DFT results

A (110) film of Sr4Mg3Ag (about 11 Å thick (on the ordered crystal's own axes), with Ca for the outermost Sr) was studied in hybrid DFT (HSE06), where its calculated band gap equals 0.00 eV. Br substituting for S (5-fold site) in Y2OS2 in P21/c (1 in 16) was studied in DD-RSH-CAM, where its calculated widest gap near the Fermi level equals 3.180 eV, its net spin moment of the cell equals 1 μB and its largest spin moment on one atom equals 0.107 μB. Ga₂AlTe₄ in I4̄2m was studied in r²SCAN-L (remark: doubtful: it relaxed to a cell whose proportions differ from the given one's by over 8%), where its volume equals 32.5 Å³/atom. Within HSE06+D3(BJ), VSnS₂Se₂ in Pm is found to have a density of states within about 0.4 eV of the Fermi level of 0.232 states/eV per atom, a spin polarisation near the Fermi level of 38.13 % and a largest spin moment on one atom of 1.667 μB. CuZn₃Ga in Cmcm was studied in DFT (r2SCAN), where its lattice constant a equals 4.288 Å, its lattice constant b equals 11.61 Å, its lattice constant c equals 5.737 Å, its density equals 7.662 g/cm³, its mean distance to the nearest neighbour equals 2.523 Å and its shortest distance between two atoms equals 2.497 Å. A neutral In vacancy in Mg3Ir2RhIn3 in P-62m (27-atom cell, from the pure elements) was studied in PET-OMat-S (machine-learned potential), where its formation energy equals 1.64 eV. Within DFT (LDA), Mg₄Au₃Ga in P4/mmm is found to have a calculated band gap of 0.00 eV. Sb_Ge in YMnGeO₅ in P1̄ (1 in 4) was studied in DFT (r2SCAN), where its net spin moment of the cell equals 1 μB and its largest spin moment on one atom equals 4.230 μB. Zn₄SSe₃ in P4̄3m was studied in DD-r²SCANH, where its calculated widest gap near the Fermi level equals 2.939 eV and its calculated gap between filled and empty levels equals 2.939 eV. W_Nb⁰ in TaNb₂WSe₈ in Imm2 (24-atom cell, from the pure elements) was studied in rVV10 (remark: doubtful: the cell's symmetry or starting geometry may have kept it from a lower structure), where its formation energy equals 1.05 eV. The (110) surface of Ru2Co2NiSi10 in C2/m (9.1 Å film) was studied in DFT (PBEsol), where its surface energy equals 1.92 J/m2. Pt3Al in I4/mcm was studied in OFR2, where its density of states within about 0.4 eV of the Fermi level equals 0.506 states/eV per atom. Within DFT (PBEsol), CsRbHOCl in Cm (remark: without LO-TO splitting) is found to have a highest zone-center phonon of 3653 cm-1. A (001) film of MnSi2 (about 15 Å thick, with Ge for the outermost Si) was studied in HSEsol, where its density of states within about 0.2 eV of the Fermi level equals 0.333 states/eV per atom, its spin polarisation near the Fermi level equals -70.03 % and its largest spin moment on one atom equals 2.786 μB. Gd substituting for Ti in TiS2 in I41/amd (1 in 8) was studied in PBEsol+U (remark: doubtful), where its net spin moment of the cell equals 6.813 μB and its largest spin moment on one atom equals 6.862 μB. Within r²SCAN-L, Ta_Zr in Zr₂In₉ in P3̄m1 (1 in 6) is found to have a density of states within about 0.4 eV of the Fermi level of 0.434 states/eV per atom. P_O (site 3 of 3) in K₂LiBO₃ in P1 (1 in 18) was studied in r²SCAN+rVV10, where its net spin moment of the cell equals 1 μB and its largest spin moment on one atom equals 0.289 μB. Within PET-MAD-S 1.6 (machine-learned potential), Mg₂Zn₃S₄Se in I4̄m2 (remark: without LO-TO splitting) is found to have a highest zone-center phonon of 396 cm-1. Within PET-MAD-S 1.6 (machine-learned potential), P_S (site 2 of 2) in Pt₃S₂Se₂Te₂ in P3m1 (1 in 8) (remark: doubtful: it includes the strain energy of another functional's geometry) is found to have a substitution energy of 0.30 eV. The (001) surface of Sr2CrN3 in P-1 (12.1 Å film) was studied in DFT (PBEsol), where its electron affinity equals 2.41 eV. V_Al⁰ in AuCu₂AlS₄ in I4̄2m (32-atom cell, from the pure elements) was studied in r²SCAN+SOC, where its formation energy equals 4.65 eV. Within DFT (PBEsol), ScBiO4 in P2/c (remark: doubtful) is found to have a hole mass (harmonic mean over directions) of 2.211 m_e. Within DFT (PBEsol), the (100) surface of SrRuFeGe2 in I-4m2 (6.1 Å film) is found to have a density of states within about 0.2 eV of the Fermi level of 0.780 states/eV per atom, a spin polarisation near the Fermi level of -45.21 % and a largest spin moment on one atom of 2.336 μB. The (001) surface of NpAs in Fm-3m (14.3 Å film) was studied in PBEsol+SOC, where its work function equals 3.63 eV. Within AM05, the CrRu₅Al₄(110) surface in P4/mmm (8.4 Å film) is found to have a density of states within about 0.2 eV of the Fermi level of 0.951 states/eV per atom, a spin polarisation near the Fermi level of 20.43 % and a largest spin moment on one atom of 2.117 μB. Within DFT (PBEsol), the Ti₃MoRh(001) surface in Cmcm (4.4 Å film) is found to have a work function of 4.37 eV. Within DFT (PBEsol), V_W⁰ in Ta₄WRu₃ in I4/mmm (32-atom cell) is found to have a density of states within about 0.4 eV of the Fermi level of 0.813 states/eV per atom. Within hybrid DFT (HSE06), SrLa₂ZrO₆ in R3 is found to have a calculated widest gap near the Fermi level of 5.673 eV and a calculated gap between filled and empty levels of 5.673 eV. Within DFT (PBEsol), Sr5Au4Ge in P4/mmm is found to have a formation energy of -0.64 eV/atom. the MgAcReO₆(112̄0) surface in P312 (10.5 Å film) was studied in revTPSS, where its electron affinity equals 5.16 eV. PdAuCu₃ in C2/c was studied in EAM (force field), where its bulk modulus equals 126 GPa. Mg_Mn (next to 4 Ge and 4 Mn) in inverse Heusler Mn₂CoGe in F4̄3m (6.25% Mg) was studied in DFT (r2SCAN), where its density of states within about 0.4 eV of the Fermi level equals 0.507 states/eV per atom, its spin polarisation near the Fermi level equals -26.66 %, its net spin moment of the cell equals 66.48 μB and its largest spin moment on one atom equals 3.804 μB.